DFT results

MgHfPt₂SbAs (space group Fdd2); HSE06 (remark: doubtful: it includes the strain energy of another functional's geometry); mixing enthalpy with respect to I4̄2d MgHfPt₂Sb₂ and I4̄2d MgHfPt₂As₂: 16.49 meV per atom